When TaW2N3 (space group P31m) is calculated with PET-OMAD-S (machine-learned potential), the bulk modulus is 275 GPa.
When Sr2Fe2OS2H2 (space group I4/mmm) is calculated with MACE-MPA-0 (machine-learned potential), the bulk modulus is 46 GPa.
When NbOsBi (space group F4̄3m) is calculated with HSE12, the bulk modulus is 195 GPa.
When BaNi₃Cu₂ (space group P6/mmm) is calculated with GGA-PBEsol, the bulk modulus is 112 GPa.
We ran PET-MAD-S 1.6 (machine-learned potential) on Ta₄W₂Mo₃ (space group P3̄m1) and found that its bulk modulus is 178 GPa.
We ran PET-OMAD-S (machine-learned potential) on YZrGe (space group P4/nmm) and found that its bulk modulus is 80 GPa.
We ran GGA-PBEsol on SnIrF₆ (space group R3̄) and found that its bulk modulus is 18 GPa.
We ran PET-OMat-S (machine-learned potential) on ZrRuZn (space group P-62m) and found that its bulk modulus is 146 GPa.